DFT results

1. Yb3NdS6 (P21/m): r²SCAN+rVV10 ρ × λ (worst axis) 240 ×10⁻¹⁶ Ω m²
2. SnRhSr (P4/nmm): r²SCAN+rVV10 ρ × λ (worst axis) 24.5 ×10⁻¹⁶ Ω m²
3. Pd7Ba3Ge4 (C2/m): r²SCAN ρ × λ (worst axis) 61.4 ×10⁻¹⁶ Ω m²
4. La2Ir2Al (Immm): r²SCAN ρ × λ (worst axis) 26.6 ×10⁻¹⁶ Ω m²